Computed values

GGA-PBEsol predicts that the band of the O-H stretch of weakly hydrogen-bonded OH bonded to Sn (6 modes per cell) on hydroxylated rutile SnO2(110), with 4.7 terminal OH and 4.7 bridging OH per nm² (1.3 nm² surface cell) has a mean length of the stretching bonds of 0.981 Å.
RPBE predicts that zirconium substituting for molybdenum (Zr(Mo)) in α-MoSi₂ (space group I4/mmm) (remark: not checked against measurements) has a lowest principal value of the elastic dipole (positive if it expands the crystal) of 8.2 eV, a middle principal value of the elastic dipole (positive if it expands the crystal) of 8.2 eV and a highest principal value of the elastic dipole (positive if it expands the crystal) of 16.0 eV.
r²SCAN gives an In atom (with a share of the trapped electrons; neighbours O at 2.20, 2.21, 2.26 and 2.32 Å; nearest metal In at 3.08 Å; 5.86 Å from the defect) at interstitial H (charge -1; as a hydroxyl; nearest metals Zn at 2.6 Å, In at 2.7 Å, In at 2.8 Å, Zn at 2.9 Å and In at 3.1 Å) in a-InZnO (In:Zn = 2:1) (remark: such values missed their lab check, which had only other elements; a learned potential made the glass; it may ionize in a larger cell; metals trap two of the electrons, and in HSE06 such forms are almost never as stable as charge +1) a quadrupole coupling C_Q of ¹¹⁵In of 313 MHz and a field-gradient asymmetry η of 0.59.
ωB97M-V//ωB97X-D3(BJ) predicts that the I⁻ + GaF dissociation channel of isolated GaFI⁻ (remark: not checked against measurements) has a dissociation energy at 0 K of 0.80 eV.
rev-vdW-DF2 gives Si₂H₆(ads) on O-precovered Ru(0001) with an O areal density of 11.8 × 10^14 cm⁻² (supercell area of 1.02 nm²) (remark: this method missed its lab check on clean surfaces; it may split as it lands) an adsorption energy (negative if bound) of -0.55 eV.
binary-encounter-Bethe (BEB) theory on Hartree-Fock orbitals with an ωB97M-V threshold gives gaseous CH2=CHCN (name: acrylonitrile) (remark: not checked against measurements) an electron-impact ionization rate coefficient (Maxwellian electrons, kT = 2 eV) of 9.6e-17 m³/s, an electron-impact ionization rate coefficient (Maxwellian electrons, kT = 3 eV) of 9.5e-16 m³/s, an electron-impact ionization rate coefficient (Maxwellian electrons, kT = 5 eV) of 7.3e-15 m³/s and an electron-impact ionization rate coefficient (Maxwellian electrons, kT = 10 eV) of 4.4e-14 m³/s.
r2SCAN+rVV10 predicts that the reaction Sn (adatom) + Ge (top layer) → Sn (top layer) + Ge (adatom) (incorporation of an adatom) on clean Si(001)-2×1, with its top layer of Ge (2.36 nm² cell) (remark: not checked against measurements) has an incorporation energy (negative if favourable) of 0.20 eV.
r²SCAN predicts that an In atom (bonded to 5 O; 3.46 Å from the defect) at an O vacancy holding two H (charge 0; as two H on metals; the missing O was bonded to 3 In; nearest metals In at 2.0 Å, In at 2.2 Å, In at 2.5 Å, Zn at 2.6 Å and In at 3.6 Å) in amorphous In-Ga-Zn oxide (In:Ga:Zn = 3:1:1) (remark: not checked against measurements; a learned potential made the glass; with the core hole its sign may differ) has an initial-state In 1s binding-energy shift (relative to its element's mean in the defect-free film) of 0.05 eV and an initial-state In 1s binding-energy shift (relative to the same atom without the defect) of -0.12 eV.